First-principles data

We ran PBEsol ΔSCF on r²SCAN geometries on Mg on Ga's site in wurtzite GaN (space group P63mc) (charge -1, atom: N with 3 Ga at 1.91 Å and 1 Mg at 2.03 Å, 2.0 Å from the defect) (remark: such values missed their lab check) and found that its change in nitrogen 1s binding energy from its perfect-crystal value is -1.01 eV. When an N atom (bonded to 1 Si at 1.84 Å, 1 Al at 1.91 Å and 2 Ga at 1.98 to 2.06 Å; 5.1 Å from the defect's centre; 0.7 Å into the Al0.25Ga0.75N from the interface at the N face (000-1) of Al0.25Ga0.75N) at an N vacancy (charge +3; 1.8 Å into the amorphous Si3N4 from the interface at the N face (000-1) of Al0.25Ga0.75N) in a stack of Si3N4 on polar Al0.25Ga0.75N surfaces is calculated with PBEsol ΔSCF on HSE06 geometries (remark: atoms' shifts narrowly missed their lab check; one small model of the interface), the N 1s binding energy shift with respect to the same atom without the defect is 2.52 eV, the initial-state N 1s binding energy shift relative to the same atom in the defect-free structure is 2.57 eV and the N 1s ΔBE, final-state part (with defect minus without, same atom) is -0.05 eV. When an N atom (bonded to 3 Si at 1.74 to 1.79 Å; 2.7 Å into the amorphous Si3N4 from the interface) in a stack of SiO2/Si3N4 stack (structure 2) is calculated with PBEsol ΔSCF on HSE06 geometries (remark: atoms' shifts narrowly missed their lab check; one small model of the interface), the N 1s binding energy shift relative to the average inside the amorphous Si3N4 is 0.20 eV, the initial-state shift ΔEB of the N 1s level relative to its mean in the interior of the amorphous Si3N4 is 0.18 eV and the final-state term of ΔEB(N 1s) relative to the mean line inside the a-Si3N4 is 0.02 eV. When an N atom (in C12H34N4Zr; bonded to H, 2 C and Zr) of reacted Zr(NEtMe)4 (turned into C12H34N4Zr (with H2 from the slab, on O)) on (101) face of alpha-cristobalite SiO2 carrying 4.9 hydroxyls per square nanometre as single silanols (surface coverage 0.61 nm⁻²) is calculated with HSE06 ΔSCF on r²SCAN+rVV10 geometries (remark: not checked against measurements; other products may be lower), the N 1s binding energy shift relative to N bonded to 2 C and Zr in gas-phase TEMAZ is 3.10 eV. We ran PBEsol ΔSCF on HSE06 geometries on an N atom (bonded to 3 Ga at 1.93 to 1.97 Å and 1 Al at 1.98 Å; 3.5 Å from the defect's centre; 0.8 Å into the GaN from the interface at the N face (000-1) of GaN) at interstitial H (charge +1; 2.3 Å into the GaN from the interface at the N face (000-1) of GaN) in a stack of Al2O3/GaN(0001) interface (remark: atoms' shifts narrowly missed their lab check; one small model of the interface; the glass has partly ordered) and found that its N 1s binding energy shift with respect to the same atom without the defect is 0.38 eV, its initial-state N 1s binding energy shift relative to the same atom in the defect-free structure is 0.39 eV and its N 1s ΔBE, final-state part (with defect minus without, same atom) is -0.01 eV. We ran PBEsol ΔSCF on r²SCAN+rVV10 geometries on an N atom (in C8H25HfN4; bonded to 2 C and Hf, and to Hf of the surface) of reacted Hf(NMe2)4 (turned into C8H25HfN4 (with H from the slab, on Hf and O)) on OH-terminated amorphous HfO2 (6.7 OH nm⁻²) (surface coverage 0.84 nm⁻²) (remark: not checked against measurements; one small patch, and a learned potential made the glass; other products may be lower) and found that its N 1s core-level shift with respect to N bound to 2 C and Hf in gas-phase Hf(NMe2)4 is -0.59 eV. We ran r²SCAN ΔSCF on a silicon-on-aluminum substitution in wurtzite AlN (charge +1, atom: N with 1 Si at 1.78 Å and 3 Al at 1.94 to 1.95 Å, 1.8 Å from the defect) (remark: such values missed their lab check) and found that its change in nitrogen 1s binding energy from its perfect-crystal value is 1.24 eV, its initial-state component of the nitrogen 1s XPS chemical shift, referenced to the defect-free host is 1.27 eV and its screening contribution to the N 1s binding-energy shift with respect to the pristine crystal is -0.03 eV. We ran r²SCAN ΔSCF on r²SCAN+rVV10 geometries on an N atom (in C10H30N5Ta; bonded to 2 C and Ta; one of 3 alike) of reacted Ta(NMe2)5 (split into C8H24N4Ta (on Ga and O) and C2H6N (on Ga)) on clean amorphous InGaZnO4 (surface coverage 0.86 nm⁻²) (remark: not checked against measurements; one small patch, and a learned potential made the glass; other products may be lower) and found that its core-level N 1s binding-energy shift (relative to N bonded to 2 C and Ta in gaseous Ta(NMe2)5, the mean over its unlike such atoms) is 0.99 eV, its initial-state part of the N 1s shift (relative to N bonded to 2 C and Ta in gaseous Ta(NMe2)5, the mean over its unlike such atoms) is 1.84 eV and its final-state (screening) part of the N 1s shift (relative to N bonded to 2 C and Ta in gaseous Ta(NMe2)5, the mean over its unlike such atoms) is -0.85 eV. When an N atom (bonded to 2 C, and to 2 Mo of the surface) of intact adsorbed pyridine on Mo(110), with half a layer of O in threefold hollows (2×1) (coverage 0.89 per nm²) is calculated with PBEsol ΔSCF on r²SCAN+rVV10 geometries (remark: not checked against measurements), the core-level N 1s binding-energy shift (relative to N bonded to 2 C in gaseous pyridine, after adding the adsorbate-free surface's work function) is -0.14 eV. We ran RPBE ΔSCF on r²SCAN+rVV10 geometries on an N atom (in C2H6N; bonded to 2 C, and to 2 Cu of the surface) of the adsorbed product of the step SiMe3* → SiMe2* + Me* (earlier: SiMe3(NMe2) dissociates at its bond to NMe2) on bare Cu(111) (coverage 1.14 per nm²) (remark: not checked against measurements; the product may have lower forms) and found that its N 1s BE shift from N attached to 2 C and one Si in TMSDMA vapor, after addition of the adsorbate-free substrate's work function is -1.33 eV. When an N atom (bonded to 2 C and Hf) of intact adsorbed HfCp(NMe2)3 on bare monoclinic ZrO2(-111) (coverage 0.75 per nm²) is calculated with r²SCAN ΔSCF on r²SCAN+rVV10 geometries (remark: not checked against measurements), the ΔEB(N 1s) relative to N bound to one Hf and 2 C in gaseous (C5H5)Hf[N(CH3)2]3 is -0.48 eV, the N 1s core-level shift in the initial-state approximation, referenced to N bonded to 2 C and Hf in gaseous tris(dimethylamido)cyclopentadienylhafnium is 0.63 eV and the screening part of the nitrogen 1s core-level shift measured from N with 2 C and one Hf as bonded neighbours in CpHf(NMe2)3 vapour is -1.11 eV. We ran PBEsol ΔSCF on r²SCAN+rVV10 geometries on an N atom (in C6H18HfN3; bonded to 2 C and Hf; one of 2 alike) of the adsorbed product of the step Hf(NMe2)4 → Hf(NMe2)3* + NMe2* on clean (110)-oriented GaAs surface (surface coverage 0.74 nm⁻²) (remark: not checked against measurements; the product may have lower forms) and found that its N 1s core-level shift with respect to N bound to 2 C and Hf in gas-phase Hf(NMe2)4 is 0.21 eV. We ran PBEsol ΔSCF on r²SCAN+rVV10 geometries on an N atom (in C2H6N; bonded to 2 C, and to Si of the surface) of reacted Sn(NMe2)4 (split into C6H18N3Sn (on Si) and C2H6N (on Si)) on hydrogen-passivated Si(100)-2×1 surface with a single H on every dimer atom (surface coverage 0.85 nm⁻²) (remark: not checked against measurements; other products may be lower) and found that its N 1s XPS peak shift in binding energy, referenced to the N site bonded to 2 C and Sn in the gas-phase TDMASn precursor is -0.65 eV. We ran PBEsol ΔSCF on r²SCAN geometries on a native carbon interstitial paired with nitrogen at an interstitial site in 4H-SiC (4H polytype, charge -1, on the C site with 4 Si at 1.89 Å, atom: N with 1 C at 1.45 Å and 2 Si at 1.65 to 1.71 Å, part of the defect) (remark: such values missed their lab check) and found that its N 1s core-level binding energy shift relative to substitutional N on the C site in charge state +1 is -2.59 eV. When an N atom (in N2, which has no bond to the surface; bonded to N; one of 2 alike) of reacted N2O (split into N2 (with no bond to the surface) and O (on Si)) on Si0.5Ge0.5(100)-(2×1), with one H on each dimer atom (coverage 0.82 per nm²) is calculated with PBEsol ΔSCF on r²SCAN+rVV10 geometries (remark: not checked against measurements; one random arrangement of the alloy; other products may be lower; less sure, as electrons probably drifted into a level that the hole pulls down; a charge-transfer final state, so the main line may lie higher), the N 1s binding energy shift relative to N bonded to N in gas-phase N2O is -2.76 eV. When an N atom (bonded to 2 H, and to Si and Ti of the surface) of intact adsorbed NH2 on clean C54-TiSi2(001) (surface coverage 0.64 nm⁻²) is calculated with PBEsol ΔSCF on r²SCAN+rVV10 geometries (remark: not checked against measurements; the thin slab distorts; the surface is metastable, as it has a lower form), the XPS chemical shift of N 1s vs. N bonded to 3 H in NH3(g) (adsorbate-free surface work function added) is -2.77 eV. We ran r²SCAN ΔSCF on r²SCAN+rVV10 geometries on an N atom (in C11H24HfN3, which has no bond to the surface; bonded to H, 2 C and Hf) of reacted HfCp(NMe2)3 (turned into C11H24HfN3 (with H from the slab, with no bond to the surface)) on Ru(0001), with a full layer of H in fcc hollows (coverage 0.99 per nm²) (remark: not checked against measurements; other products may be lower; the hole is probably overscreened in this small cell; a charge-transfer final state, so the main line may lie higher) and found that its N 1s core-level shift (CLS) referenced to N with 2 C and one Hf as bonded neighbors in the free CpHf(NMe2)3 molecule, corrected by adding the work function of the adsorbate-free surface is 2.97 eV and its final-state (screening) part of the N 1s shift (relative to N bonded to 2 C and Hf in gaseous HfCp(NMe2)3, after adding the adsorbate-free surface's work function) is -1.24 eV. When an N atom (bonded to 2 C and Si, and to Si of the surface; one of 2 alike) of intact adsorbed SiH2(NEt2)2 on bare CoSi2(111), ending in a Si-Co-Si trilayer (coverage 0.91 per nm²) is calculated with r²SCAN ΔSCF on r²SCAN+rVV10 geometries (remark: not checked against measurements; partly dissociated, with a bond stretched by over 18%; at best metastable, as a reacted form is lower), the core-level N 1s binding-energy shift (relative to N bonded to 2 C and Si in gaseous SiH2(NEt2)2, after adding the adsorbate-free surface's work function) is 0.17 eV, the initial-state part of the N 1s shift (relative to N bonded to 2 C and Si in gaseous SiH2(NEt2)2, after adding the adsorbate-free surface's work function) is 2.64 eV and the final-state (screening) part of the N 1s shift (relative to N bonded to 2 C and Si in gaseous SiH2(NEt2)2, after adding the adsorbate-free surface's work function) is -2.47 eV. We ran r²SCAN ΔSCF on a boron-on-silicon substitution in beta-Si3N4 (charge -1, atom: N with 1 B at 1.62 Å and 2 Si at 1.72 Å, 1.6 Å from the defect) (remark: such values missed their lab check) and found that its N 1s binding energy shift with respect to the corresponding site in the pristine bulk is -1.04 eV, its N 1s BE shift referenced to the mean over N sites in the pristine host is -0.94 eV, its N 1s BE shift due to initial-state effects, relative to the same lattice site in the pristine bulk is -0.93 eV and its final-state relaxation contribution to the N 1s BE shift from the perfect-lattice value at the same site is -0.11 eV. When an N atom (bonded to 2 C, and to Ti of the surface) of intact adsorbed imidazole on clean (100)-oriented TiN surface (surface coverage 0.86 nm⁻²) is calculated with RPBE ΔSCF on r²SCAN+rVV10 geometries (remark: not checked against measurements; the hole is probably overscreened in this small cell), the core-level N 1s binding-energy shift (relative to N bonded to 2 C in gaseous imidazole, after adding the adsorbate-free surface's work function) is -1.80 eV. We ran PBEsol ΔSCF on HSE06 geometries on an N atom (bonded to 3 Si at 1.69 to 1.72 Å; 4.9 Å from the defect's centre; 1.9 Å into the amorphous Si4O5N2 from the interface) at interstitial H (charge -1; 1.4 Å into the Si from the interface) in a stack of (001)Si/Si4O5N2 structure (remark: atoms' shifts narrowly missed their lab check; one small model of the interface) and found that its N 1s XPS peak shift toward higher binding energy from the average position inside the amorphous Si4O5N2 before the defect is introduced is -1.10 eV, its N 1s ΔBE (initial-state part, ref. mean BE inside a-Si4O5N2 without the defect) is -0.88 eV and its screening contribution to the N 1s binding-energy shift with respect to the average inside the a-Si4O5N2 without the defect is -0.22 eV. We ran HSE06 ΔSCF on an N atom (bonded to 3 Si at 1.81 to 1.83 Å; 4.4 Å from the defect's centre; 2.0 Å into the amorphous Si3N4 from the interface at the N face (000-1) of GaN) at an N vacancy (charge +1; 5.5 Å into the amorphous Si3N4 from the interface at the Ga face (0001) of GaN) in a stack of Si3N4 on the polar faces of GaN (remark: atoms' shifts narrowly missed their lab check; one small model of the interface) and found that its N 1s binding energy shift with respect to the same atom without the defect is 2.21 eV. We ran PBEsol ΔSCF on r²SCAN+rVV10 geometries on an N atom (bonded to 2 C and Ti, and to Ir of the surface; one of 2 alike) of intact adsorbed Ti(NMe2)4 on Ir(111), with a quarter layer of O in fcc hollows (2×2) (coverage 0.98 per nm²) (remark: not checked against measurements; partly dissociated, with a bond stretched by over 18%) and found that its ΔEB(N 1s) vs. gas-phase Ti[N(CH3)2]4 (N bonded to 2 C and Ti) after adding Φ of the adsorbate-free surface to the Fermi-referenced EB is 0.68 eV. When an N atom (in C8H25HfN4; bonded to H, 2 C and Hf) of reacted Hf(NMe2)4 (turned into C8H25HfN4 (with H from the slab, on O and Ti)) on hydroxyl-covered anatase TiO2(001) with a terminal OH density of 4.7 × 10¹⁴ cm⁻² (surface coverage 0.78 nm⁻²) is calculated with PBEsol ΔSCF on r²SCAN+rVV10 geometries (remark: not checked against measurements; the real surface's full reconstruction is left out; other products may be lower), the N 1s core-level shift with respect to N bound to 2 C and Hf in gas-phase Hf(NMe2)4 is 2.02 eV. When an N atom (in C6H18N3Si; bonded to 2 C and Si, and to Al of the surface; one of 2 alike) of reacted SiH(NMe2)3 (split into C6H18N3Si (on Al and Ni) and H (on Ni)) on clean (110)-oriented NiAl surface (surface coverage 1.08 nm⁻²) is calculated with PBEsol ΔSCF on r²SCAN+rVV10 geometries (remark: not checked against measurements; other products may be lower; the hole is probably overscreened in this small cell), the EB(N 1s) + Φ(adsorbate-free surface) − EB(N 1s, N bonded to 2 C and Si in gas-phase SiH(NMe2)3) is 0.33 eV. When an N atom (bonded to 2 H and C, and to Al of the surface) of intact adsorbed MeNH2 on OH-terminated amorphous Al2O3 (7.2 OH nm⁻²) (surface coverage 0.90 nm⁻²) is calculated with HSE06 ΔSCF on r²SCAN+rVV10 geometries (remark: not checked against measurements; one small patch, and a learned potential made the glass; the surface is metastable, as it has a lower form), the core-level N 1s binding-energy shift (relative to N bonded to 2 H and C in gaseous MeNH2) is 1.17 eV.